First-principles data

Compound & Space group & experiment & Functional & Result \\
\hline
hafnium palladium germanide (HfPd₇Ge₂) & #139 & - & r2SCAN meta-GGA & resistivity times mean free path along worst axis 31.0 ×10⁻¹⁶ Ω m² \\
LaIrInGa₄ intermetallic & #123 & - & r2SCAN meta-GGA & absorption of a small sphere in water (400 to 700 nm) 15 μm²/μm³; absorption of a small sphere in water (700 to 1350 nm) 5.4 μm²/μm³ \\
Ca₃RhZn₃ intermetallic & #12 & - & r2SCAN meta-GGA & absorption of a small sphere in water (400 to 700 nm) 30 μm²/μm³; absorption of a small sphere in water (700 to 1350 nm) 5.8 μm²/μm³ \\
WSb2O6 & P21 & - & r2SCAN meta-GGA & nearest neighbours (W–O) 1.80 Å; nearest neighbours (Sb–O) 1.99 Å \\
hafnium germanide (HfGe₂) & #180 & - & r2SCAN meta-GGA & states at Fermi level with spin-orbit coupling 0.34 per eV per atom \\
zirconium nickel arsenide (Zr₂NiAs₂) & #194 & - & r2SCAN meta-GGA & reflectance (450 nm) 46 %; reflectance (550 nm) 53 %; reflectance (633 nm) 57 %; reflectance (650 nm) 56 % \\
Zr₂Be₂Cd intermetallic & #65 & - & r2SCAN meta-GGA & interband ε2 (3 eV) 11; interband ε2 (5 eV) 9.7 \\
scandium vanadium boride (Sc₂VB₆) & #191 & - & r2SCAN meta-GGA & electrons per atom (filled shells, Sc 3d) 1.9; band centre from the Fermi level (filled shells, Sc 3d) -3.01 eV; electrons per atom (filled shells, V 3d) 3.7; band centre from the Fermi level (filled shells, V 3d) -2.10 eV; electrons per atom (filled shells, B 2p) 2.6; band centre from the Fermi level (filled shells, B 2p) -4.19 eV \\
Ta₂NiIr intermetallic & #139 & - & r2SCAN meta-GGA & unscreened plasma energy of free electrons 6.29 eV; lowest plasmon 16.03 eV; plasmonic quality −ε1/ε2 at 633 nm 0.04; sunlight absorbed by an opaque piece 35 %; daylight through a 10 nm film 14 %; width of hyperbolic range 0.00 eV \\
Na₂ZnGeBr₆ & #146 & - & r2SCAN+rVV10 & electrons per atom (filled shells, Zn 3d) 10; band centre from the valence band top (filled shells, Zn 3d) -6.45 eV; electrons per atom (filled shells, Ge 4s) 1.9; band centre from the valence band top (filled shells, Ge 4s) -5.67 eV; electrons per atom (filled shells, Ge 4p) 1.7; electrons per atom (filled shells, Br 4p) 5.5 \\
alpha-BiB₃O₆ & #5 & refractive index 1.7585 (single crystal, least principal value) & r2SCAN shifted to the HSE06 gap + spin-orbit coupling & refractive index at 589 nm (along b) 1.80; refractive index at 589 nm (at 52° from c) 1.82; refractive index at 589 nm (at 36° from a) 1.94 \\
tantalum aluminum silicide (Ta₃Al₂Si₄) & #5 & - & r2SCAN meta-GGA & resistivity times mean free path along worst axis 33.8 ×10⁻¹⁶ Ω m² \\
C₂₀H₁₃ClO₂S & #2 & - & r2SCAN+rVV10 & mean Bader charge (C) 0.02 e; mean Bader charge (H) 0.07 e; mean Bader charge (O) -1.24 e; mean Bader charge (S) 1.41 e; mean Bader charge (Cl) -0.26 e \\
La2NiIr & P21/m & - & r2SCAN meta-GGA & absorption of a small sphere in water (400 to 700 nm) 14 μm²/μm³; absorption of a small sphere in water (700 to 1350 nm) 4.3 μm²/μm³ \\
strontium copper cadmium fluoride (SrCu₂CdF₈) & #82 & - & r2SCAN meta-GGA & net moment 0.00 μB/atom \\
TaNb3S6 & P6322 & - & HSE06 hybrid DFT & calculated band gap 0.64 eV \\
Tl6TeO6 & R-3 & - & r2SCAN meta-GGA & shear modulus 11.0 GPa; Young's modulus 29.6 GPa; Poisson ratio 0.35; density 9.51 g/cm³; hydrostatic bulk modulus 33.1 GPa; universal anisotropy index 0.95 \\
C₁₀H₁₃ClO₂ & #4 & - & r2SCAN + spin-orbit coupling & valence spin splitting 0.00 meV; conduction spin splitting 0.00 meV \\
scandium hafnium nitride (Sc₅HfN₄) & #12 & - & r2SCAN meta-GGA & unscreened plasma energy of free electrons 2.71 eV; least unscreened plasma energy over polarisations 1.90 eV; lowest plasmon 13.98 eV; plasmonic quality −ε1/ε2 at 633 nm 0.15; sunlight absorbed by an opaque piece 50 %; daylight through a 10 nm film 45 % \\
titanium molybdenum boride (TiMoB₂) & #38 & - & r2SCAN meta-GGA & unscreened plasma energy of free electrons 3.28 eV; least unscreened plasma energy over polarisations 2.77 eV; lowest plasmon 23.41 eV; plasmonic quality −ε1/ε2 at 633 nm 0.01; sunlight absorbed by an opaque piece 43 %; daylight through a 10 nm film 25 % \\
Y₆Ge₂TeS₃ & #12 & - & r2SCAN meta-GGA & reflectance (450 nm) 32 %; reflectance (550 nm) 31 %; reflectance (633 nm) 34 %; reflectance (650 nm) 34 % \\
VFeCo₄Ga₂ intermetallic & #166 & - & r2SCAN meta-GGA & shear modulus 102 GPa; Young's modulus 261 GPa; Poisson ratio 0.28; density 8.58 g/cm³; hydrostatic bulk modulus 196 GPa; universal anisotropy index 1.1 \\
CaLaMgSn intermetallic & #216 & - & r2SCAN meta-GGA & nearest neighbours (Ca–Mg) 3.37 Å; nearest neighbours (Ca–Sn) 3.37 Å; nearest neighbours (La–Mg) 3.37 Å \\
Ag7MnF12 & P-1 & - & r2SCAN+U & magnetisation 0.085 T; spin polarisation at Fermi level 95 % \\